{"compound": "O vacancy near the amorphous Al2O3/β-Ga2O3(-201) interface", "system": "at a depth of 2.6 Å in amorphous Al2O3 from interface 2, 3-fold coordinated by Al", "method": "HISS", "remark": "one site in one model; a metastable level in HSE06; includes a wider rearrangement of the stack; not converged with the cell's size; a lower structure may be missing; the same calculation in HSE06 missed its lab check", "transition level above valence band of β-Ga2O3 (+2/+1) [eV]": 5.24}